DFT results

rev-vdW-DF2 run on OH-terminated α-cristobalite SiO₂(101) with 4.9 single Si-OH groups per nm², band of the O-H stretch of hydrogen-bonded OH bonded to Si (the higher in wavenumber of 2 such; one mode per cell) at the reacting site after the step O-HfCl3* + HCOOH → O-HfCl2(O2CH)* + HCl (earlier: HfCl4 binds at O-H and loses Cl as HCl), cell area 1.6 nm² (remark: the product may have lower forms) finished: mean length of the stretching bonds = 0.978 Å